Computed values

* diamond cubic Si [Fd-3m], Zn–F complex (Zn_Si–F_i), charge 0, spin 1/2, about Cs symmetry, nucleus: Si with 4 Si at 2.35 to 2.36 Å, 3.68 Å from the atom with the most spin: HSE06 (remark: the isotropic part lacks core polarization) smallest-magnitude principal value of the ²⁹Si hyperfine tensor -16.9 MHz, median-magnitude eigenvalue of A(²⁹Si) -17.8 MHz, silicon-29 hyperfine interaction along the principal axis of strongest coupling -35.9 MHz